First-principles data

crystal  space group  case  theory  remark  isotropic ⁶⁷Zn hyperfine coupling a [MHz]  axial ⁶⁷Zn hyperfine coupling b (A∥ = a + 2b) [MHz]
wurtzite zinc oxide  #186  Zn vacancy adjacent to Zn-site Mg, charge 0, spin 1, about C1 symmetry, nucleus: Zn with 4 O at 1.94 to 2.01 Å, 2.01 Å from the atom with the most spin  r2SCAN on HSE06 geometries  the isotropic part lacks core polarization  -9.74  -1.08